First-principles data

Formula  Symmetry  System  measured  Functional  Remark  Result
(11-20)-oriented ordered Ga0.5Al0.5P0.5Sb0.5 surface  P3m1, trigonal  4.1 Å film  -  HSE  -  theoretical band-gap energy 2.26 eV
Ge4SOSeTe  Pm  -  -  MS2  -  electron effective mass m* 0.39 m₀
(001)-oriented Co3Se4 surface  C2/m, monoclinic  5.3 Å film  -  SevenNet-0 (machine-learned potential)  -  specific surface energy 0.52 J/m2
tetragonal TlInTe2  I4/mcm  -  band gap = 0.86 eV (indirect)  LDA  -  theoretical band-gap energy 0.43 eV
Co3Ni3P2As4  Cm, monoclinic  -  -  GGA-PBE  -  DOS near EF (about ±0.4 eV) 0.467 states/eV per atom
Ir2Co  Immm, orthorhombic  -  -  GGA-PBEsol  doubtful  net magnetic moment μ 0.22 μ_B/atom
(110)-oriented ordered MgS0.5Se0.5 surface  P4/mmm, tetragonal  10.6 Å film  -  LDA  -  theoretical band-gap energy 2.30 eV
ordered In0.5Ga0.5S  P63mc, hexagonal  -  -  HSE06+D3(BJ)  -  theoretical band-gap energy 2.01 eV
ordered Hf0.75Zr0.25O2  P-42m, tetragonal  -  -  GGA-PBE  -  volume per atom 11.4 Å3/atom
W2AlSi3  P4mm  Ge substituting for Si (next to 4 Al, 1 Si and 5 W), 1 in 12  -  GGA-PBEsol  doubtful: it includes the strain energy of another functional's geometry  substitution energy E_sub 0.54 eV
AgCdVO4  Pnma, orthorhombic  Mg replacing Ag, 1 in 4  -  GGA-PBE  doubtful: the moment doesn't fit the electron count, so bands are partly filled on this k-mesh  theoretical largest eigenvalue gap in the neighborhood of the Fermi level 1.776 eV; theoretical highest occupied to lowest unoccupied eigenvalue gap 0.000 eV
(100)-oriented PdNiSi2 surface  Pmn21, orthorhombic  6.8 Å film  -  GGA-PBEsol  -  WF 4.73 eV
(10-10)-oriented dhcp Pd surface  P63/mmc, hexagonal  4.7 Å film  -  GGA-PBEsol  -  ⟨dNN⟩ 2.637 angstrom; separation of the film's two opposite outermost atomic planes 2.340 angstrom; minimum nearest-neighbour distance 2.637 angstrom
D022 VNi3  -  neutral H interstitial, 36-atom cell, Ni-rich  -  GGA-PBE  -  formation energy 0.15 eV
(100)-oriented KLiZnS2 surface  I-4m2, tetragonal  5.9 Å film  -  PET-OMAD-S (machine-learned potential)  -  specific surface energy 0.70 J/m2
arsenopyrite-type RuSbTe  -  -  band gap = 0.5 eV  HSE  -  theoretical lowest direct bandgap 1.307 eV
(100)-oriented LaCuOSe surface  P4/nmm, tetragonal  8.0 Å film  bulk LaCuOSe (ZrCuSiAs type, P4/nmm): band gap = 2.8 eV  r²SCAN  -  theoretical lowest direct bandgap 1.777 eV
(10-10)-oriented ScAgGe surface  P-62m, hexagonal  9.8 Å film  -  r²SCAN  doubtful: it includes the strain energy of another functional's geometry  specific surface energy 1.51 J/m2
ordered Ga0.5Al0.5N  P3m1, trigonal  Mn replacing Al (site 2 of 2), under +2% of biaxial strain in the (0001) plane, 25% Mn  -  revPBE  -  total spin moment ms of the cell 4 μB; maximum site-projected spin moment 3.755 μB
CrB-type TaB  -  neutral B-site vacancy, 28-atom cell  -  r²SCAN  -  DOS near EF (about ±0.4 eV) 0.243 states/eV per atom
ordered In0.5Ga0.5Te0.5Se0.25S0.25  -  2D sheet  -  GGA-PBE  -  electron affinity 4.31 eV
(100)-oriented tetragonal HfO2 surface  -  7.1 Å film  -  RPBE  -  E_vac − E_VBM 5.58 eV
(10-10)-oriented Hg3Zn2CdS3Se3 surface  P31m, trigonal  6.2 Å film  -  LDA  -  E_vac − E_VBM 5.94 eV
CdO  -  thin (110)-oriented layer, about 9 Å thick  -  WC  -  electron affinity 5.17 eV